Relaxed structures from a DFT study of Co substituting for Al at the Σ5 (310)[001] symmetric tilt grain boundary in θ-CuAl2

They can include metastable forms and reference structures, such as a clean host or a free molecule. Learned potentials proposed many of the starting structures, and made any amorphous part.

A bicrystal and its third vector (Al111CoCu56), relaxed in r2SCAN:
168
Lattice="9.5995 0 0 -2.3999 9.4891 0 0.0001 0.0001 26.594" pbc="T T T"
Cu 1.188 1.048 0.001
Cu 3.594 1.048 0.001
Cu 5.989 1.053 0.001
Cu 8.393 1.052 0.001
Al -0.01 3.385 0.001
Al 4.793 3.386 0.001
Al 2.398 5.214 0.001
Al 7.19 5.229 0.001
Al -0.001 6.377 0.001
Al 4.792 6.387 0.001
Al 2.396 8.298 0.001
Al 7.181 8.296 0.001
Al -0.008 8.798 1.516
Al 4.788 8.8 1.521
Al 2.393 2.544 1.642
Al 7.192 2.547 1.645
Cu -1.181 4.74 1.983
Cu 1.165 4.737 1.985
Cu 3.618 4.735 1.991
Cu 5.965 4.735 1.987
Al -0.009 0.722 2.249
Al 4.788 0.721 2.249
Al 2.395 6.939 2.271
Al 7.184 6.938 2.272
Al -0.013 3.112 3.511
Al 4.788 3.108 3.516
Al -0.009 6.291 3.623
Al 4.791 6.29 3.624
Cu -1.207 8.549 3.787
Cu 1.186 8.552 3.791
Cu 3.592 8.55 3.797
Cu 5.983 8.552 3.793
Al 2.392 1.293 4.079
Al 7.185 1.295 4.078
Al 2.391 4.5 4.215
Al 7.189 4.498 4.214
Al 2.386 6.925 5.391
Al 7.185 6.929 5.389
Al -0.012 0.592 5.456
Al 4.788 0.589 5.469
Cu 1.191 2.83 5.722
Cu 3.587 2.83 5.734
Cu 5.988 2.83 5.732
Cu 8.384 2.828 5.723
Al -0.012 5.074 6.013
Al 4.785 5.077 6.012
Al -0.013 8.289 6.051
Al 4.786 8.282 6.062
Al 2.391 1.195 7.285
Al 7.178 1.194 7.285
Al 2.383 4.412 7.342
Al 7.186 4.412 7.34
Cu 3.585 6.647 7.637
Cu 5.981 6.643 7.632
Cu -1.215 6.657 7.622
Cu 1.184 6.66 7.626
Al -0.014 2.556 7.948
Al 2.385 8.897 7.886
Al 7.182 8.886 7.86
Al 4.788 2.566 7.972
Al -0.019 4.986 9.124
Al 4.781 4.987 9.191
Al -0.016 8.194 9.257
Al 4.783 8.191 9.265
Cu 1.184 0.924 9.518
Cu 8.382 0.928 9.518
Cu 3.578 0.943 9.559
Cu 5.988 0.945 9.558
Al 2.389 3.198 9.721
Al 7.172 3.202 9.717
Al 2.403 6.34 9.864
Al 7.162 6.335 9.857
Al -0.018 2.53 11.026
Al 4.782 2.574 11.046
Al 7.183 8.738 11.047
Al 2.381 8.758 11.059
Cu 1.207 4.725 11.343
Cu 8.35 4.722 11.342
Cu 3.571 4.717 11.462
Cu 5.986 4.719 11.458
Al -0.024 6.902 11.677
Al 4.781 6.893 11.692
Al 2.342 0.619 11.779
Al 7.223 0.612 11.778
Al 4.788 1.116 13.298
Al -0.014 1.178 13.298
Al 2.46 3.125 13.3
Al 7.089 3.126 13.297
Co 4.776 3.425 13.298
Al -0.024 4.115 13.298
Al 2.389 6.092 13.298
Al 7.17 6.085 13.298
Cu -1.23 8.402 13.298
Cu 1.179 8.414 13.298
Cu 3.581 8.412 13.298
Cu 5.994 8.402 13.298
Al 2.341 0.619 14.817
Al 7.223 0.612 14.818
Al -0.024 6.902 14.919
Al 4.781 6.893 14.903
Cu 3.571 4.718 15.134
Cu 5.986 4.719 15.138
Cu 1.207 4.725 15.253
Cu 8.35 4.722 15.254
Al 4.782 2.574 15.55
Al 7.183 8.738 15.548
Al 2.381 8.758 15.537
Al -0.018 2.53 15.57
Al 2.403 6.341 16.732
Al 7.162 6.335 16.739
Al 2.388 3.197 16.875
Al 7.171 3.202 16.879
Cu 3.578 0.943 17.037
Cu 5.988 0.945 17.038
Cu 1.184 0.924 17.078
Cu 8.381 0.928 17.078
Al -0.016 8.194 17.339
Al 4.782 8.191 17.33
Al 4.78 4.987 17.405
Al -0.02 4.986 17.471
Al -0.014 2.556 18.647
Al 4.787 2.566 18.624
Al 2.384 8.897 18.71
Al 7.181 8.886 18.736
Cu 3.585 6.648 18.959
Cu 5.98 6.643 18.963
Cu -1.215 6.658 18.974
Cu 1.184 6.66 18.97
Al 2.39 1.195 19.311
Al 7.178 1.194 19.311
Al 2.383 4.412 19.253
Al 7.185 4.412 19.256
Al -0.013 8.289 20.544
Al 4.786 8.283 20.534
Al -0.012 5.074 20.583
Al 4.784 5.077 20.583
Cu 1.19 2.83 20.874
Cu 3.586 2.83 20.861
Cu 5.987 2.83 20.864
Cu 8.384 2.828 20.873
Al -0.013 0.592 21.14
Al 4.788 0.589 21.127
Al 2.385 6.925 21.204
Al 7.184 6.929 21.207
Al 2.391 4.5 22.38
Al 7.189 4.498 22.381
Al 2.391 1.293 22.516
Al 7.184 1.295 22.518
Cu -1.207 8.549 22.809
Cu 1.186 8.552 22.805
Cu 3.592 8.55 22.798
Cu 5.983 8.552 22.803
Al -0.009 6.291 22.973
Al 4.791 6.29 22.972
Al -0.013 3.112 23.085
Al 4.788 3.108 23.08
Al -0.009 0.722 24.347
Al 4.788 0.721 24.347
Al 2.395 6.939 24.325
Al 7.184 6.938 24.324
Cu -1.181 4.74 24.612
Cu 1.165 4.738 24.61
Cu 3.618 4.736 24.605
Cu 5.965 4.735 24.609
Al 2.393 2.545 24.953
Al 7.192 2.547 24.95
Al -0.008 8.798 25.08
Al 4.788 8.801 25.075

A bicrystal and its third vector (Al55CoCu28), relaxed in r2SCAN:
84
Lattice="4.7997 0 0 2.3999 9.4891 0 0 -0.0001 26.4439" pbc="T T T"
Cu 1.195 1.056 0.002
Cu 3.6 1.056 0.002
Al 4.797 3.391 0.002
Al 2.397 5.237 0.002
Al 4.797 6.388 0.001
Al 2.397 8.305 0.002
Al 4.797 8.8 1.513
Al 2.397 2.557 1.636
Cu 3.625 4.746 1.984
Cu 5.969 4.746 1.984
Al 4.797 0.728 2.246
Al 2.397 6.946 2.271
Al 4.797 3.118 3.504
Al 4.797 6.302 3.617
Cu 3.601 8.558 3.789
Cu 5.993 8.558 3.789
Al 2.397 1.299 4.068
Al 2.397 4.512 4.206
Al 4.797 0.606 5.448
Al 2.397 6.935 5.389
Cu 1.2 2.842 5.715
Cu 3.595 2.842 5.715
Al 4.797 5.087 6.006
Al 4.797 8.29 6.051
Al 2.397 1.203 7.259
Al 2.397 4.432 7.317
Cu 3.598 6.66 7.628
Cu 5.996 6.659 7.628
Al 2.397 8.901 7.849
Al 4.797 2.583 7.94
Al 4.797 5.006 9.167
Al 4.797 8.221 9.223
Cu 1.198 0.962 9.503
Cu 3.596 0.962 9.503
Al 2.397 3.229 9.691
Al 2.397 6.308 9.866
Al 4.797 2.581 10.985
Al 2.397 8.736 10.968
Cu 1.203 4.716 11.422
Cu 3.59 4.716 11.422
Al 4.797 6.891 11.626
Al 2.398 0.527 11.679
Al 4.798 1.093 13.224
Al 2.396 3.229 13.224
Co 4.796 3.358 13.224
Al 2.397 6.133 13.224
Cu 3.59 8.404 13.224
Cu 6.005 8.404 13.224
Al 2.398 0.527 14.768
Al 4.797 6.891 14.821
Cu 1.203 4.716 15.025
Cu 3.59 4.716 15.025
Al 4.797 2.581 15.462
Al 2.397 8.736 15.479
Al 2.397 6.308 16.582
Al 2.397 3.229 16.756
Cu 1.198 0.962 16.944
Cu 3.596 0.962 16.944
Al 4.797 8.22 17.225
Al 4.797 5.006 17.281
Al 4.797 2.583 18.507
Al 2.397 8.901 18.598
Cu 3.598 6.659 18.819
Cu 5.996 6.659 18.819
Al 2.397 4.431 19.13
Al 2.397 1.203 19.188
Al 4.797 5.087 20.441
Al 4.797 8.29 20.396
Cu 1.2 2.842 20.733
Cu 3.595 2.842 20.733
Al 4.797 0.606 20.999
Al 2.397 6.934 21.058
Al 2.397 4.512 22.241
Al 2.397 1.299 22.379
Cu 3.601 8.558 22.659
Cu 5.993 8.558 22.659
Al 4.797 6.301 22.83
Al 4.797 3.118 22.944
Al 4.797 0.728 24.201
Al 2.397 6.946 24.176
Cu 3.624 4.745 24.464
Cu 5.969 4.746 24.464
Al 2.397 2.557 24.811
Al 4.797 8.8 24.934
